Calculated properties

We ran ωB97M-V/SMD//B3LYP-D4 on the first transition state along the H$_3$PO$_4$-mediated Si–Ge hydrolysis pathway of an aqueous SiH$_2$(OH)-GeH$_3$ cluster representing SiGe (3 further explicit waters, etchant at 1 mol/L, direct path with no adduct; at this point: Si-O forms, Si-Ge breaks and 2 H transfers) and found that its Si-Ge Wiberg bond order (bond to the leaving group) is 0.31, its intrinsic atomic orbital charge on the central Si is 1.25 e, its intrinsic atomic orbital charge on the leaving Ge is -0.31 e and its Si-O Wiberg bond order (forming bond) is 0.66.

When the second transition state in the aqueous cleavage of the Si-Ge bond of Si(OH)3-Ge(GeH3)3 (a cluster model of SiGe) by water (3 further explicit waters, in pure water, associative path; at this point: Si-Ge breaks) is calculated with ωB97M-V/SMD//B3LYP-D4, the Si-Ge Wiberg bond order (bond to the leaving group) is 0.30, the intrinsic atomic orbital charge on the central Si is 1.83 e and the intrinsic atomic orbital charge on the leaving Ge is -0.41 e.

We ran ωB97M-V/SMD//B3LYP-D4 on the first intermediate on the reaction profile for Si-Ge bond breaking in water with HF as the etchant (SiGe represented by the SiH$_2$(GeH$_3$)-GeH$_3$ cluster) (4 further explicit waters, etchant at 1 mol/L, associative path; at this point: adduct) and found that its Si-Ge Wiberg bond order (bond to the leaving group) is 0.76, its intrinsic atomic orbital charge on the central Si is 0.61 e, its intrinsic atomic orbital charge on the leaving Ge is 0.00 e and its Si-F Wiberg bond order (new bond) is 0.31.

When the first transition state in the aqueous cleavage of the Si-Ge bond of SiH(OH)2-GeH3 (a cluster model of SiGe) by HF2⁻ with NH4⁺ (3 further explicit waters, etchant at 1 mol/L, its parts already together, associative path; at this point: Si-F forms) is calculated with ωB97M-V/SMD//B3LYP-D4, the Si-Ge Wiberg bond order (bond to the leaving group) is 0.91, the intrinsic atomic orbital charge on the central Si is 1.28 e, the intrinsic atomic orbital charge on the leaving Ge is 0.15 e and the Si-F Wiberg bond order (forming bond) is 0.21.